Relaxed structures from a DFT study of these cases:
- an O vacancy with added N near the interface of amorphous HfO2 on amorphous Al2O3
- an O vacancy near the interface of amorphous HfO2 on amorphous Al2O3

They can include metastable forms and reference structures, such as a clean host or a free molecule. Learned potentials proposed many of the starting structures, and made any amorphous part.

A periodic cell (Al52Hf40NO157, charge +2, net moment 1 μB), relaxed in HSE06:
250
Lattice="11 0 0 0 11 0 0 0 23.3476" pbc="T T T"
Al 3.306 7.172 0.027
O 0.751 4.526 0.151
Hf 0.052 6.561 0.239
Hf 1.186 9.504 0.331
Hf 4.694 2.314 0.442
O 2.411 0.179 0.54
O 9.671 3.091 0.511
O 3.762 5.468 0.538
O 7.111 7.257 0.637
Hf 8.168 1.855 0.801
Hf 4.507 10.007 0.962
O 10.05 8.242 1.142
Hf 8.06 8.942 1.053
O 1.731 7.616 1.186
O 4.406 7.84 1.341
O 8.571 10.993 1.471
O 7.473 4.998 1.597
O 0.974 1.949 1.672
Hf 5.37 5.838 1.836
O 6.312 9.822 1.777
O 4.41 1.163 2.01
O 5.068 3.77 1.964
O 10.188 5.666 2.026
Hf 0.046 3.773 2.126
O 0.891 9.855 2.357
Hf 2.336 0.726 2.729
O 7.079 1.784 2.668
O 3.446 9.95 2.663
O 1.645 4.423 2.988
Hf 2.9 8.029 3.08
Hf 10.672 8.321 3.122
O 8.441 9.038 3.145
Hf 8.437 5.298 3.33
Hf 7.379 10.879 3.316
O 3.923 6.318 3.351
O 9.518 3.504 3.522
O 6.591 6.49 3.497
Hf 5.269 2.641 3.667
O 1.192 7.175 3.727
O 3.45 1.834 4.114
O 9.427 7.001 4.19
O 7.058 4.008 4.337
O 1.224 0.866 4.41
O 8.914 0.554 4.496
Hf 2.571 5.166 4.513
O 4.472 4.257 4.575
Hf 7.472 7.981 4.731
O 6.342 9.777 4.711
Hf 8.348 2.514 5.015
O 3.225 8.51 4.995
O 10.771 9.152 4.971
O 6.409 1.64 5.245
Hf 10.731 0.117 5.441
O 1.856 3.543 5.513
Hf 5.734 5.592 5.514
O 7.764 6.071 5.681
O 5.741 7.596 5.855
Hf 2.582 1.638 6.029
Hf 4.644 9.327 6.023
O 4.151 0.294 6.11
O 10.248 2.062 6.148
O 10.111 5.166 6.108
O 1.415 6.103 6.069
Hf 10.577 7.238 6.073
O 8.536 8.673 6.241
O 3.866 5.682 6.656
O 1.376 0.057 6.802
O 4.24 2.814 6.846
O 8.162 3.217 6.882
Hf 0.703 4.223 6.986
Hf 5.597 1.329 7.251
O 6.3 5.01 7.402
Hf 8.41 5.164 7.388
O 0.937 8.234 7.351
O 9.869 10.69 7.406
Hf 7.888 9.925 7.587
O 7.677 0.923 7.682
Hf 2.6 7.001 7.667
O 5.853 10.2 7.684
O 1.592 2.496 7.819
O 9.574 6.972 7.834
O 3.709 8.733 7.881
Hf 9.444 1.832 8.043
Hf 4.634 4.224 8.232
O 10.131 3.855 8.325
Hf 0.634 9.999 8.334
O 1.505 5.416 8.466
O 3.849 0.911 8.661
O 5.826 2.701 8.955
O 4.085 5.97 9.303
O 10.997 0.86 9.376
O 8.356 9.318 9.37
Hf 4.292 10.088 9.439
O 8.366 5.505 9.492
Hf 2.163 1.719 9.614
O 3.208 3.566 9.651
O 2.097 10.425 9.722
Hf 9.399 7.46 9.813
O 10.987 8.741 9.902
O 9.002 2.322 10.032
O 5.753 8.563 9.992
O 2.274 7.346 10.093
Hf 9.683 4.231 10.244
Hf 2.252 5.248 10.322
O 5.83 0.094 10.441
O 0.788 3.814 10.617
Hf 4.448 7.328 10.813
Hf 5.423 2.171 10.912
O 10.484 6.116 10.938
Hf 7.188 9.703 11.071
O 3.572 1.48 11.243
O 3.614 9.125 11.245
Hf 10.155 0.9 11.296
Hf 1.499 9.01 11.344
O 8.268 7.855 11.417
O 5.158 3.993 11.538
O 1.144 1.552 11.716
O 8.284 0.285 11.766
O 3.326 5.958 12.11
O 5.91 6.686 12.142
O 10.948 10.167 12.085
Al 0.926 3.291 12.328
O 9.231 3.944 12.325
N 10.062 2.876 12.399
O 6.472 1.94 12.694
Al 10.649 6.275 12.696
Al 2.687 1.236 12.781
Al 5.245 5.178 12.768
O 0.983 7.523 12.793
Al 7.422 7.329 12.923
O 6.876 9.126 12.99
O 0.808 4.96 13.074
O 2.097 10.434 13.209
Al 8.066 1.269 13.373
O 2.297 2.988 13.404
O 8.957 6.243 13.428
Al 2.432 6.683 13.538
O 4.184 0.658 13.68
O 9.84 0.792 13.653
O 6.639 4.566 13.844
Al 0.324 10.685 13.867
O 3.459 8.104 13.985
Al 8.382 4.503 14.073
Al 5.623 1.483 14.188
Al 3.558 9.986 14.262
O 8.57 2.745 14.407
O 4.561 5.642 14.408
O 7 0.401 14.581
Al 1.598 4.123 14.739
O 6.743 7.323 14.73
Al 6.81 9.63 14.685
O 0.899 1.212 14.859
Al 10.235 2.125 14.927
Al 4.854 7.453 14.955
O 2.074 5.852 15.09
O 5.118 9.423 15.223
O 10.809 9.648 15.202
O 10.844 3.863 15.264
Al 5.578 4.47 15.272
O 5.309 2.696 15.482
O 8.216 9.156 15.656
O 8.434 5.197 15.812
O 3.078 10.795 15.792
Al 8.203 7.304 15.9
O 2.41 3.181 16.023
Al 2.199 1.334 16.052
O 9.998 7.072 16.139
O 9.714 1.201 16.346
Al 10.281 5.209 16.433
Al 9.311 10.405 16.383
Al 0.068 8.455 16.493
O 4.285 7.186 16.612
Al 2.374 6.275 16.837
O 5.913 4.875 16.957
Al 4.298 10.284 17.038
O 1.638 7.923 17.155
Al 5.579 2.302 17.264
O 0.775 5.504 17.329
O 7.296 2.848 17.424
Al 7.698 4.686 17.404
O 5.386 0.614 17.506
O 7.364 7.109 17.475
O 8.033 0.002 17.615
Al 8.583 1.665 17.59
O 10.361 9.677 17.633
O 2.548 1.526 17.751
Al 2.583 3.361 17.81
Al 5.602 7.537 17.759
O 9.611 4.413 17.937
O 3.222 5.134 17.94
O 5.488 9.248 17.919
O 2.939 10.063 18.224
O 4.456 3.124 18.438
Al 4.931 4.937 18.506
Al 6.746 10.329 18.601
Al 2.093 8.654 18.709
O 1.177 3.519 18.93
Al 0.207 5.03 19.012
O 7.653 5.141 19.132
O 9.182 2.071 19.166
O 5.322 6.567 19.167
Al 10.688 10.376 19.238
Al 2.683 0.505 19.274
Al 7.986 7.024 19.284
O 7.547 8.913 19.443
O 0.854 0.639 19.541
O 9.699 6.971 19.516
Al 8.844 3.853 19.626
O 0.679 9.004 19.701
O 1.113 6.272 19.953
O 3.061 7.924 19.951
O 6.69 0.447 20.093
Al 0.987 2.304 20.2
O 2.744 2.002 20.294
O 5.349 4.445 20.296
Al 3.967 3.219 20.433
O 9.445 10.781 20.392
Al 8.263 1.278 20.528
O 10.304 4.251 20.546
Al 10.995 7.57 20.465
O 3.783 10.656 20.542
Al 2.687 6.323 20.788
O 7.848 3.044 20.873
Al 5.732 6.12 20.99
O 7.247 7.048 21
O 2.974 4.548 21.134
Al 7.228 8.794 21.163
Al 3.977 8.9 21.15
Al 5.283 0.324 21.268
O 5.069 2.267 21.45
O 5.646 9.408 21.575
Al 6.397 3.509 21.651
O 4.322 6.984 21.723
O 0.478 2.422 21.912
Al 9.543 10.643 22.135
O 0.08 8.098 22.178
O 8.481 1.028 22.313
Al 10.386 3.884 22.349
O 6.415 5.123 22.404
O 1.939 6.363 22.437
O 8.376 9.33 22.418
O 9.447 5.549 22.726
O 3.108 8.981 22.788
Al 2.507 4.583 22.91
O 0.075 10.963 22.894
O 5.165 0.424 23.045
O 2.823 2.821 23.24
Al 1.346 1.572 23.283
O 6.627 2.752 23.315
Al 7.786 5.743 23.336

A periodic cell (Al52Hf40NO157, charge +1), relaxed in HSE06:
250
Lattice="11 0 0 0 11 0 0 0 23.3476" pbc="T T T"
Al 3.32 7.163 0.008
O 0.763 4.517 0.151
Hf 0.067 6.554 0.229
Hf 1.196 9.491 0.332
Hf 4.706 2.312 0.437
O 2.42 0.168 0.54
O 9.68 3.086 0.517
O 3.779 5.457 0.522
O 7.136 7.253 0.641
Hf 8.176 1.848 0.793
Hf 4.53 9.996 0.95
O 10.083 8.241 1.143
Hf 8.086 8.937 1.056
O 1.756 7.599 1.165
O 4.427 7.832 1.32
O 8.592 10.987 1.468
O 7.487 4.986 1.588
O 0.988 1.937 1.676
Hf 5.374 5.827 1.837
O 6.333 9.818 1.772
O 4.421 1.161 2.002
O 5.084 3.764 1.957
O 10.208 5.664 2.026
Hf 0.073 3.769 2.13
O 0.932 9.815 2.366
O 7.085 1.772 2.647
Hf 2.361 0.716 2.73
O 3.482 9.947 2.656
O 1.666 4.411 2.997
Hf 2.92 8.025 3.059
Hf 10.702 8.274 3.136
O 8.459 9.018 3.145
Hf 8.453 5.28 3.318
O 3.938 6.311 3.325
Hf 7.403 10.876 3.322
O 9.547 3.502 3.532
O 6.62 6.471 3.508
Hf 5.284 2.639 3.669
O 1.235 7.136 3.694
O 3.464 1.84 4.106
O 9.446 6.969 4.202
O 7.093 4.002 4.345
O 1.252 0.845 4.415
O 8.944 0.55 4.484
Hf 2.586 5.181 4.525
O 4.507 4.269 4.561
Hf 7.494 7.961 4.734
O 6.382 9.763 4.721
Hf 8.376 2.508 5.032
O 3.241 8.494 4.977
O 10.799 9.126 4.967
O 6.437 1.625 5.217
Hf 10.756 0.094 5.446
O 1.875 3.545 5.513
Hf 5.772 5.582 5.535
O 7.788 6.068 5.742
O 5.759 7.588 5.847
Hf 2.599 1.626 6.034
Hf 4.654 9.316 6.017
O 4.165 0.279 6.076
O 10.264 2.05 6.147
O 1.403 6.106 6.064
Hf 10.518 7.236 6.138
O 10.105 5.167 6.195
O 8.591 8.64 6.236
O 3.876 5.683 6.623
O 1.378 0.037 6.812
O 4.273 2.805 6.802
O 8.176 3.209 6.899
Hf 0.718 4.206 6.995
Hf 5.612 1.31 7.245
O 6.314 5.024 7.445
O 0.908 8.217 7.376
O 9.874 10.671 7.396
Hf 8.415 5.136 7.485
O 7.686 0.885 7.633
Hf 7.902 9.886 7.584
Hf 2.6 6.998 7.658
O 5.864 10.178 7.66
O 1.636 2.486 7.8
O 9.521 6.968 7.907
O 3.709 8.735 7.862
Hf 9.443 1.798 8.048
Hf 4.63 4.209 8.207
O 10.173 3.802 8.379
O 1.563 5.381 8.444
Hf 0.622 9.994 8.365
O 3.863 0.912 8.612
O 5.851 2.693 8.91
O 4.09 5.97 9.263
O 10.98 0.864 9.375
O 8.388 9.292 9.359
Hf 4.293 10.108 9.42
Hf 2.171 1.753 9.624
O 8.449 5.42 9.615
O 3.31 3.559 9.666
O 2.103 10.434 9.706
Hf 9.423 7.378 9.897
O 10.996 8.71 9.927
O 8.923 2.27 9.993
O 5.76 8.585 9.954
O 2.303 7.35 10.06
Hf 9.799 4.083 10.33
Hf 2.267 5.242 10.323
O 5.864 0.121 10.367
O 0.963 3.653 10.463
O 10.721 6.01 10.843
Hf 4.446 7.345 10.755
Hf 5.447 2.194 10.879
Hf 7.199 9.736 11.023
O 3.625 1.45 11.215
O 3.622 9.141 11.224
Hf 10.166 0.961 11.327
Hf 1.509 9.021 11.349
O 8.225 7.856 11.42
O 5.236 4.006 11.539
O 8.29 0.292 11.749
O 1.22 1.451 11.653
O 10.178 2.975 12.087
O 3.413 5.958 12.068
O 5.875 6.724 12.127
O 10.946 10.168 12.077
Al 0.954 3.184 12.219
Al 10.911 6.162 12.616
Al 2.723 1.171 12.74
O 6.452 1.917 12.684
Al 5.233 5.212 12.753
O 1.111 7.482 12.75
O 1.077 4.866 12.909
Al 7.255 7.506 12.918
O 6.753 9.246 12.952
O 2.083 10.419 13.216
Al 8.043 1.231 13.35
O 2.268 2.843 13.402
N 9.335 5.754 13.395
Al 2.539 6.63 13.538
O 9.85 0.818 13.592
O 4.19 0.621 13.668
O 6.587 4.608 13.902
O 8.627 6.935 13.897
Al 0.297 10.675 13.866
O 3.439 8.129 14.006
Al 5.613 1.464 14.184
Al 8.319 4.443 14.193
O 8.569 2.731 14.283
Al 3.517 10.008 14.292
O 4.476 5.657 14.391
O 6.987 0.392 14.593
Al 1.612 4.069 14.684
Al 6.726 9.601 14.721
O 6.513 7.536 14.787
O 0.839 1.183 14.9
Al 10.219 2.117 14.886
Al 4.755 7.49 15.015
O 2.032 5.826 15.07
O 10.87 3.82 15.229
O 10.773 9.63 15.189
Al 5.48 4.471 15.28
O 5.024 9.53 15.313
O 5.283 2.684 15.48
Al 8.226 7.299 15.743
O 8.18 9.174 15.652
O 3.013 10.822 15.803
O 8.411 5.141 15.857
O 2.426 3.18 16.008
Al 2.154 1.343 16.057
O 9.987 7.051 16.217
O 9.623 1.217 16.292
Al 10.271 5.197 16.401
Al 9.267 10.41 16.371
Al 0.029 8.45 16.494
O 4.215 7.183 16.654
Al 2.332 6.26 16.828
O 5.851 4.881 16.955
Al 4.293 10.28 17.002
O 1.604 7.912 17.151
Al 5.556 2.303 17.27
O 0.771 5.458 17.313
O 7.263 2.874 17.442
Al 7.645 4.754 17.424
O 7.372 7.055 17.416
O 5.359 0.617 17.532
O 8.007 0.013 17.622
Al 8.544 1.678 17.578
O 10.343 9.707 17.619
Al 5.617 7.523 17.728
O 2.506 1.537 17.758
Al 2.552 3.368 17.803
O 3.191 5.134 17.95
O 5.483 9.234 17.907
O 9.616 4.422 17.956
O 2.94 10.058 18.213
O 4.427 3.123 18.445
Al 4.892 4.943 18.51
Al 6.721 10.325 18.591
Al 2.091 8.647 18.689
O 1.169 3.511 18.947
Al 0.186 5.015 18.997
O 9.179 2.058 19.148
O 7.644 5.151 19.157
O 5.328 6.568 19.153
Al 10.681 10.373 19.226
Al 2.678 0.496 19.263
Al 7.985 7.034 19.256
O 7.537 8.906 19.422
O 9.689 6.984 19.524
O 0.85 0.627 19.552
Al 8.839 3.845 19.61
O 0.674 8.999 19.681
O 1.098 6.257 19.944
O 3.048 7.913 19.943
O 6.688 0.43 20.097
Al 0.989 2.291 20.207
O 2.743 1.981 20.305
O 5.337 4.445 20.29
Al 3.961 3.205 20.419
O 9.441 10.77 20.387
Al 8.262 1.266 20.513
Al 10.996 7.568 20.454
O 3.786 10.643 20.533
O 10.29 4.233 20.555
O 7.832 3.027 20.846
Al 2.679 6.308 20.769
Al 5.745 6.119 20.97
O 7.251 7.055 20.992
O 2.967 4.534 21.123
Al 7.233 8.797 21.15
Al 3.979 8.887 21.136
Al 5.28 0.316 21.261
O 5.067 2.263 21.443
Al 6.395 3.505 21.635
O 5.647 9.4 21.574
O 4.326 6.975 21.705
O 0.484 2.411 21.92
Al 9.55 10.64 22.129
O 0.092 8.091 22.17
O 8.494 1.029 22.303
Al 10.392 3.874 22.351
O 6.43 5.12 22.387
O 1.947 6.349 22.424
O 8.382 9.329 22.414
O 9.459 5.543 22.73
O 3.116 8.973 22.777
Al 2.517 4.574 22.9
O 0.081 10.951 22.897
O 5.177 0.422 23.038
O 2.832 2.813 23.24
Al 1.356 1.561 23.286
O 6.637 2.749 23.301
Al 7.794 5.739 23.327

A periodic cell (Al52Hf40NO157, charge +1), relaxed in HSE06:
250
Lattice="11 0 0 0 11 0 0 0 23.3476" pbc="T T T"
Al 3.333 7.167 0.024
O 0.766 4.521 0.156
Hf 0.07 6.559 0.253
Hf 1.204 9.504 0.321
Hf 4.711 2.299 0.442
O 2.422 0.178 0.527
O 9.679 3.087 0.506
O 3.786 5.461 0.537
O 7.134 7.256 0.63
Hf 8.177 1.849 0.783
Hf 8.072 8.941 1.039
Hf 4.52 10.003 0.969
O 10.059 8.235 1.148
O 1.755 7.623 1.177
O 4.427 7.832 1.346
O 8.592 10.995 1.462
O 7.474 4.998 1.597
O 0.989 1.951 1.669
O 6.329 9.823 1.771
Hf 5.373 5.829 1.858
O 4.411 1.144 2.005
O 5.074 3.758 1.971
O 10.187 5.646 2.02
Hf 0.058 3.773 2.142
O 0.885 9.885 2.337
O 7.068 1.775 2.643
Hf 2.339 0.726 2.733
O 3.438 9.943 2.658
O 1.641 4.435 3.022
Hf 2.901 8.02 3.085
Hf 10.662 8.381 3.138
O 8.452 9.048 3.142
Hf 8.45 5.302 3.328
Hf 7.402 10.888 3.317
O 3.918 6.307 3.353
O 9.533 3.51 3.538
O 6.604 6.491 3.505
Hf 5.281 2.639 3.682
O 1.173 7.223 3.71
O 3.457 1.843 4.114
O 9.432 7.011 4.188
O 7.081 4.018 4.344
O 1.226 0.884 4.415
O 8.92 0.585 4.511
O 4.501 4.26 4.59
Hf 2.591 5.155 4.557
Hf 7.479 7.987 4.742
O 6.349 9.79 4.697
O 3.234 8.517 4.994
O 10.766 9.194 4.983
Hf 8.359 2.541 5.057
O 6.425 1.659 5.262
Hf 10.737 0.153 5.472
O 1.855 3.547 5.542
Hf 5.757 5.602 5.547
O 7.773 6.092 5.722
O 5.744 7.612 5.853
Hf 2.59 1.648 6.049
Hf 4.651 9.348 6.024
O 4.157 0.313 6.113
O 10.1 5.177 6.139
O 1.404 6.12 6.055
Hf 10.56 7.249 6.085
O 10.251 2.1 6.192
O 8.547 8.704 6.234
O 3.866 5.701 6.641
O 1.379 0.076 6.81
O 4.244 2.83 6.856
O 8.151 3.237 6.918
Hf 0.674 4.221 7.017
Hf 5.599 1.346 7.286
O 0.924 8.256 7.348
O 6.303 5.035 7.44
O 9.874 10.73 7.422
Hf 8.423 5.173 7.463
Hf 7.901 9.962 7.585
O 7.679 0.959 7.738
Hf 2.59 7.03 7.657
O 5.864 10.222 7.667
O 1.587 2.501 7.836
O 9.554 6.997 7.84
O 3.702 8.767 7.864
Hf 9.442 1.886 8.108
Hf 4.628 4.239 8.251
O 10.116 3.885 8.391
O 1.521 5.427 8.438
Hf 0.624 10.02 8.36
O 3.845 0.94 8.672
O 5.82 2.718 8.973
O 4.085 5.995 9.295
O 10.983 0.886 9.416
O 8.355 9.355 9.357
Hf 4.251 10.104 9.449
Hf 2.14 1.751 9.638
O 8.387 5.511 9.551
O 3.222 3.586 9.664
O 2.087 10.467 9.723
Hf 9.392 7.455 9.825
O 10.972 8.77 9.89
O 2.268 7.381 10.035
O 5.718 8.595 9.977
O 9.013 2.344 10.125
Hf 2.239 5.291 10.309
O 5.796 0.117 10.43
Hf 9.691 4.25 10.438
O 0.839 3.827 10.588
Hf 4.431 7.347 10.817
Hf 5.377 2.179 10.927
O 10.562 6.191 10.904
Hf 7.166 9.729 11.038
O 3.576 9.133 11.248
O 3.524 1.495 11.274
O 8.18 7.862 11.349
Hf 10.148 0.946 11.352
Hf 1.45 8.974 11.368
O 5.162 4.003 11.546
O 8.262 0.299 11.771
O 1.092 1.606 11.773
O 10.914 10.189 12.045
O 3.308 5.984 12.075
O 5.88 6.698 12.15
Al 0.953 3.378 12.319
O 10.157 3.167 12.423
N 9.371 4.44 12.561
O 6.412 1.899 12.716
Al 10.49 6.173 12.729
Al 2.634 1.245 12.815
Al 5.23 5.186 12.775
O 0.895 7.539 12.776
Al 7.373 7.417 12.902
O 6.815 9.173 12.956
O 0.957 5.062 13.072
O 2.047 10.415 13.191
Al 8.008 1.198 13.393
O 2.296 3.004 13.419
Al 2.288 6.608 13.499
O 9.845 0.814 13.596
O 8.897 6.71 13.633
O 4.112 0.644 13.709
O 6.585 4.544 13.879
Al 0.298 10.67 13.852
O 3.362 8.063 13.978
Al 8.305 4.349 14.094
Al 5.576 1.426 14.21
Al 3.482 9.951 14.26
O 8.505 2.636 14.425
O 4.503 5.595 14.4
O 6.945 0.331 14.597
O 6.612 7.403 14.72
Al 6.749 9.538 14.699
O 0.9 1.202 14.832
Al 1.626 4.112 14.763
Al 10.224 2.107 14.891
Al 4.752 7.408 14.929
O 2.065 5.839 15.131
O 10.866 3.826 15.245
O 5.028 9.428 15.223
O 10.8 9.64 15.196
Al 5.503 4.424 15.278
O 5.278 2.648 15.502
Al 8.299 7.215 15.638
O 8.222 9.111 15.607
O 8.463 5.149 15.745
O 3.011 10.752 15.803
O 2.424 3.157 16.038
Al 2.181 1.309 16.056
O 10.059 7.022 16.132
O 9.719 1.171 16.315
Al 10.313 5.182 16.417
Al 9.296 10.366 16.358
Al 0.074 8.432 16.482
O 4.257 7.143 16.608
O 5.884 4.866 16.941
Al 2.386 6.259 16.858
Al 4.305 10.223 16.985
O 1.637 7.904 17.168
Al 5.59 2.266 17.277
O 0.795 5.461 17.346
O 7.295 2.858 17.416
Al 7.687 4.789 17.375
O 7.442 6.978 17.366
O 5.376 0.57 17.512
Al 8.578 1.661 17.544
O 10.355 9.655 17.621
O 8.024 10.994 17.575
Al 5.671 7.468 17.664
O 2.533 1.504 17.757
Al 2.576 3.341 17.824
O 5.538 9.185 17.825
O 9.602 4.426 17.92
O 3.223 5.112 17.977
O 2.981 10.03 18.228
O 4.463 3.096 18.445
Al 4.937 4.919 18.508
Al 6.736 10.305 18.547
Al 2.109 8.636 18.709
O 1.167 3.495 18.945
Al 0.196 5.015 19.019
O 9.191 2.043 19.128
O 7.646 5.13 19.136
O 5.375 6.561 19.123
Al 8.009 7.006 19.238
Al 10.693 10.352 19.22
Al 2.701 0.477 19.266
O 7.561 8.886 19.382
O 0.867 0.604 19.547
O 9.718 6.952 19.508
Al 8.829 3.826 19.584
O 0.688 8.984 19.694
O 1.114 6.241 19.974
O 3.067 7.897 19.954
O 6.697 0.409 20.067
Al 0.997 2.271 20.2
O 2.754 1.977 20.292
O 5.338 4.445 20.292
Al 3.97 3.201 20.428
O 9.448 10.758 20.374
Al 8.264 1.254 20.491
O 10.274 4.229 20.54
Al 0.006 7.552 20.466
O 3.793 10.634 20.544
O 7.822 3.006 20.818
Al 2.697 6.299 20.788
Al 5.77 6.12 20.959
O 7.278 7.052 20.973
O 2.976 4.526 21.142
Al 7.257 8.794 21.114
Al 4.001 8.875 21.142
Al 5.298 0.302 21.256
O 5.078 2.251 21.44
O 5.672 9.393 21.543
Al 6.403 3.5 21.631
O 4.351 6.968 21.71
O 0.494 2.419 21.912
Al 9.553 10.642 22.118
O 0.096 8.086 22.18
O 8.493 1.028 22.289
Al 10.397 3.884 22.344
O 6.459 5.117 22.368
O 1.964 6.356 22.443
O 8.385 9.329 22.4
O 9.468 5.549 22.73
O 3.14 8.973 22.785
Al 2.523 4.577 22.916
O 0.085 10.954 22.879
O 5.185 0.408 23.038
O 2.843 2.815 23.246
Al 1.363 1.573 23.282
O 6.636 2.754 23.301
Al 7.802 5.738 23.333
